orthorhombic Sc4Bi3Se [Cmmm, No. 65] | PBEsol + SOC | resistivity temperature coefficient α at 300 K 0.36 % per K | specific electrical resistance at 77 K 5.9 micro-ohm cm | electrical resistivity ρ at 300 K of a 8 nm wire oriented along the most favourable of the three axes 50 micro-ohm cm | current-weighted electron mean free path at 300 K 6.8 nm | Drude relaxation time at 300 K 12 fs | electronic thermal conductivity LσT at 300 K (Wiedemann–Franz) 21 W/(m K)
cubic NiGaSn [F-43m, No. 216] | DFT (r2SCAN) | resistivity temperature coefficient α at 300 K 0.36 % per K | specific electrical resistance at 77 K 1.2 micro-ohm cm | electrical resistivity ρ at 300 K of a 8 nm wire oriented along the most favourable of the three axes 17 micro-ohm cm | current-weighted electron mean free path at 300 K 15 nm | Drude relaxation time at 300 K 13 fs | electronic thermal conductivity LσT at 300 K (Wiedemann–Franz) 100 W/(m K)